DFT results

- reaction of In(CH3)3 with N2H4 to form In(NH2NH)(CH3)2 and CH4 in the gas phase: CCSD(T)//ωB97X-D3(BJ) ΔH_rxn at 298 K -48.3 kJ mol⁻¹
- alpha-GeTe (R3m), F on Te's site: r2SCAN+rVV10 F–Ge nearest-neighbour bond length for charge +1 1.84 Å, magnitude of the F displacement from its lattice site for defect charge +1 0.82 Å, F–Ge nearest-neighbour bond length for charge -1 1.87 Å, magnitude of the F displacement from its lattice site for defect charge -1 1.01 Å
- H transfer from adsorbed CpH to the Hf/N-terminated HfN(100) surface to form adsorbed Cp: harmonic transition-state theory on r2SCAN+rVV10//rev-vdW-DF2 (remark: the same calculation in rev-vdW-DF2 missed its lab check on barriers; the program warned about an electronic state) log10 of the rate constant of the forward reaction in s⁻¹ at 200 °C 5.3, log10 of the rate constant of the forward reaction in s⁻¹ at 300 °C 6.8, log10 of the rate constant of the forward reaction in s⁻¹ at 400 °C 7.9, log10(k_rev/s⁻¹) at 300 °C, per site at unit coverages -1.1, log10 of the reactive uptake coefficient per gas-surface collision at T = 300 °C 0.0
- decomposition of adsorbed MoO2Cl2 to adsorbed MoOCl2 and adsorbed O on silicon-terminated tetragonal MoSi2(112) with 16.9 extra silicon atoms preadsorbed per square nanometer, simulation cell of 1.24 nm² in the surface plane: rev-vdW-DF2 (remark: this method missed its lab check on clean surfaces' barriers; the layer has a lower arrangement that the search missed; the saddle has no imaginary mode on a rigid slab; the surface itself rearranges; counts from the reactant's rearranged layer; the top may be too high, as its layer is in a higher form than the reactant's; the clean surface was searched harder than the layer; the saddle is mainly another motion than the bond's breaking; further bonds break past the saddle) transition-state destabilization relative to the clean surface, both energies referenced to the gas (positive = less stable) 0.41 eV
- amorphous ternary oxide containing gallium and zinc in a mole ratio of 1 to 1, Zn atom (bonded to 4 O; 3.13 Å from the defect) at interstitial H (charge -1; as H on metal; nearest metals Ga at 1.6 Å, Ga at 2.2 Å, Ga at 3.0 Å, Zn at 3.1 Å and Zn at 3.3 Å): r2SCAN (remark: not checked against measurements; a learned potential made the glass; usually not the lowest form at this charge; without the cell's charged background, about 0.2 eV higher per unit of positive charge; with the core hole its sign may differ) Zn 1s binding energy shift in the initial-state approximation, relative to the Zn mean in the pristine film 0.04 eV, initial-state contribution to the Zn 1s binding energy shift, referenced to the same atom with no defect present -0.05 eV
- aqueous complexation reaction [Ga(H2O)6]3+ + C6H5N3 = [Ga(C6H5N3)(H2O)5]3+ + H2O, ligand, in any protonation state: benzotriazole: LC-ωPBE-D3(BJ)/SMD//B3LYP-D4 with no outer waters (remark: the same calculation in ωB97M-V/SMD missed its lab check; the method's mean absolute error on like measurements is 8.8 log units) decadic logarithm of the complexation constant at 25 °C 2.1
- gas-phase dissociative electron attachment e⁻ + nPrOH → CH2CH2OH + CH3⁻, parent molecule: 1-propanol: ωB97M-V//ωB97X-D3(BJ) (remark: not checked against measurements) 0 K thermochemical limit for the reaction 3.76 eV
- clean (110) facet of W, reaction [C2H3O2]* + Mo(NMe2)4 → NMe2* + [C2H3O2]Mo(NMe2)3* (Mo(NMe2)4 = tetrakis(dimethylamido)molybdenum) at a full inhibitor layer of acetic acid (bound by AcOH → C2H3O2* + ½ H2; 7.4 per nm²), less one molecule per cell,, 10 Pa gas pressure, 1.48 nm² cell: transition-state theory on r2SCAN+rVV10 (remark: not checked against measurements; a structure isn't fully relaxed; from a constrained structure, not a true saddle; the final products' energy is unknown; with estimated vibrations) log10(r_net / s⁻¹) per site at 150 °C, competing reactions neglected -75.5, log10(r_net / s⁻¹) per site at 250 °C, competing reactions neglected -62.3, log10(r_net / s⁻¹) per site at 350 °C, competing reactions neglected -53.2